Calculated properties

reaction Ti(CH3)2Cp2(g) + SiCl4(g) → TiSi(s) + 6 C2H2(g) + 4 HCl(g) by rev-vdW-DF2 (remark: this method missed its lab check, putting depositions too far uphill) -> ΔE_elec of reaction 16.97 eV, free energy of reaction, ΔG_r, at 200 °C and a partial pressure of 1 bar for each gas 10.09 eV, free energy of reaction, ΔG_r, at 300 °C and a partial pressure of 1 bar for each gas 8.84 eV, free energy of reaction, ΔG_r, at 400 °C and a partial pressure of 1 bar for each gas 7.58 eV